C6H6Cl5NZr in #14
functional: r2SCAN+rVV10
Zr NQCC (absolute value): 16.5 MHz
highest NQR transition frequency for Zr: 4.49 MHz

Cu2HfSn in #194
functional: r²SCAN
Hf NQCC (absolute value): 50.0 MHz
highest NQR transition frequency for Hf: 10.7 MHz
Vzz at the Sn nucleus: -3.39 ×10²¹ V/m²
quadrupole asymmetry parameter for tin: 0.00

KBaI2Br in Cmcm
functional: r2SCAN+rVV10
Ba NQCC (absolute value): 23.6 MHz
highest NQR transition frequency for Ba: 12.3 MHz
Vzz at the I nucleus: -7.51 ×10²¹ V/m²
quadrupole asymmetry parameter for iodine: 0.12
I NQCC (absolute value): 125 MHz
highest NQR transition frequency for I: 37.4 MHz

TaVAl in Imma
functional: r²SCAN
V NQCC (absolute value): 2.02 MHz
highest NQR transition frequency for V: 0.429 MHz
Vzz at the Al nucleus: -2.77 ×10²¹ V/m²
quadrupole asymmetry parameter for aluminum: 0.91
Al NQCC (absolute value): 9.83 MHz
highest NQR transition frequency for Al: 2.64 MHz

K3Li2RuF9 in #164
functional: r²SCAN
Ru NQCC (absolute value): 281 MHz
highest NQR transition frequency for Ru: 84.4 MHz

Cs2ZnSn in #63
functional: r²SCAN
Zn NQCC (absolute value): 38.3 MHz
highest NQR transition frequency for Zn: 11.2 MHz
Vzz at the Sn nucleus: 1.76 ×10²¹ V/m²
quadrupole asymmetry parameter for tin: 0.43

CsKZnSn in #11
functional: r²SCAN
K NQCC (absolute value): 0.997 MHz
highest NQR transition frequency for K: 0.499 MHz
Vzz at the Zn nucleus: -13.2 ×10²¹ V/m²
quadrupole asymmetry parameter for zinc: 0.26
Zn NQCC (absolute value): 38.8 MHz
highest NQR transition frequency for Zn: 11.5 MHz

K2TiTe2S in #15
functional: r2SCAN+rVV10
S NQCC (absolute value): 3.04 MHz
highest NQR transition frequency for S: 1.62 MHz

LaEuCuO4 in #107
functional: r2SCAN+U
Cu NQCC (absolute value): 30.5 MHz
highest NQR transition frequency for Cu: 15.2 MHz

Mg3TiPt2 in #227
functional: r²SCAN
Ti NQCC (absolute value): 28.2 MHz
highest NQR transition frequency for Ti: 6.05 MHz

Zr2Ni4InAl in #164
functional: r²SCAN
In NQCC (absolute value): 354 MHz
highest NQR transition frequency for In: 58.9 MHz
Vzz at the Al nucleus: 3.96 ×10²¹ V/m²
quadrupole asymmetry parameter for aluminum: 0.00
Al NQCC (absolute value): 14.0 MHz
highest NQR transition frequency for Al: 4.21 MHz

Tl2Zr(BO3)2 in #166
functional: r2SCAN+rVV10
O NQCC (absolute value): 3.27 MHz
highest NQR transition frequency for O: 0.875 MHz

CsNa2PS4 in I-42m
functional: r2SCAN+rVV10
S NQCC (absolute value): 32.5 MHz
highest NQR transition frequency for S: 16.3 MHz

MoSe4Cl in #2
functional: r2SCAN+rVV10
Cl NQCC (absolute value): 27.8 MHz
highest NQR transition frequency for Cl: 14.1 MHz

Cs2K2CdSb2 in R-3m
functional: r2SCAN+rVV10
K NQCC (absolute value): 3.86 MHz
highest NQR transition frequency for K: 1.93 MHz
Vzz at the Cd nucleus: -27.5 ×10²¹ V/m²
quadrupole asymmetry parameter for cadmium: 0.00
Vzz at the Sb nucleus: 15.7 ×10²¹ V/m²
quadrupole asymmetry parameter for antimony: 0.00

C6H9ClN2O6S in P21
functional: r2SCAN+rVV10
Cl NQCC (absolute value): 1.26 MHz
highest NQR transition frequency for Cl: 0.642 MHz

CuZnPu2O8 in #65
functional: r2SCAN+U
Zn NQCC (absolute value): 37.1 MHz
highest NQR transition frequency for Zn: 11.1 MHz

Sr2MgPd3Sb4 in #115
functional: r²SCAN
Mg NQCC (absolute value): 1.28 MHz
highest NQR transition frequency for Mg: 0.384 MHz

Li2ScGaBr6 in #146
functional: r2SCAN+rVV10
Ga NQCC (absolute value): 3.29 MHz
highest NQR transition frequency for Ga: 1.64 MHz

Sr2Ni2Cu in #166
functional: r2SCAN+rVV10
Ni NQCC (absolute value): 18.1 MHz
highest NQR transition frequency for Ni: 9.05 MHz
Vzz at the Cu nucleus: 4.27 ×10²¹ V/m²
quadrupole asymmetry parameter for copper: 0.00
Cu NQCC (absolute value): 22.7 MHz
highest NQR transition frequency for Cu: 11.4 MHz

KMnPuS3 in #63
functional: r2SCAN+rVV10
Mn NQCC (absolute value): 28.4 MHz
highest NQR transition frequency for Mn: 8.14 MHz

TiCo3Ga2 in #123
functional: r²SCAN
Ga NQCC (absolute value): 9.09 MHz
highest NQR transition frequency for Ga: 4.55 MHz

LaScSi4 in #55
functional: r²SCAN
Sc NQCC (absolute value): 2.18 MHz
highest NQR transition frequency for Sc: 0.467 MHz

MnGaBrCl4 in C2/m
functional: r2SCAN+U+rVV10
Ga NQCC (absolute value): 22.3 MHz
highest NQR transition frequency for Ga: 11.3 MHz
Vzz at the Br nucleus: -17.2 ×10²¹ V/m²
quadrupole asymmetry parameter for bromine: 0.31
Br NQCC (absolute value): 128 MHz
highest NQR transition frequency for Br: 65.1 MHz

Ca2Mg2NiAs3 in #194
functional: r²SCAN
Mg NQCC (absolute value): 2.76 MHz
highest NQR transition frequency for Mg: 0.829 MHz
Vzz at the Ni nucleus: 1.35 ×10²¹ V/m²
quadrupole asymmetry parameter for nickel: 0.00
Ni NQCC (absolute value): 5.27 MHz
highest NQR transition frequency for Ni: 2.64 MHz

La2Rh4Ge3As in #115
functional: r²SCAN
As NQCC (absolute value): 68.1 MHz
highest NQR transition frequency for As: 34.1 MHz

BaCaF4 in #141
functional: r²SCAN
Ca NQCC (absolute value): 0.424 MHz
highest NQR transition frequency for Ca: 0.091 MHz
Vzz at the F nucleus: 1.70 ×10²¹ V/m²
quadrupole asymmetry parameter for fluorine: 0.28

ZrCuAs2 in I4/mmm
functional: r²SCAN
Cu NQCC (absolute value): 2.24 MHz
highest NQR transition frequency for Cu: 1.12 MHz

NbNi5Cu2 in #139
functional: r²SCAN
Cu NQCC (absolute value): 1.01 MHz
highest NQR transition frequency for Cu: 0.504 MHz

LaCo2PN in #63
functional: r²SCAN
N NQCC (absolute value): 1.17 MHz
highest NQR transition frequency for N: 0.975 MHz

Rb3Cu2CoF9 in #5
functional: r2SCAN+U
Co NQCC (absolute value): 91.9 MHz
highest NQR transition frequency for Co: 19.7 MHz

CrAsS in #198
functional: r²SCAN
As NQCC (absolute value): 276 MHz
highest NQR transition frequency for As: 138 MHz
Vzz at the S nucleus: 10.6 ×10²¹ V/m²
quadrupole asymmetry parameter for sulfur: 0.00
S NQCC (absolute value): 17.8 MHz
highest NQR transition frequency for S: 8.88 MHz